Simulation summary

an O vacancy with added N near the interface of amorphous Al2O3 on bixbyite In2O3(001), 7.3 Å into the bixbyite In2O3 from interface 1 by TASK (remark: one site in one model; a metastable level in HSE06; the same calculation in HSE06 missed its lab check) -> transition level above valence band of bixbyite In2O3 (+2/+1) 0.89 eV, transition level above valence band of bixbyite In2O3 (+1/0) 0.48 eV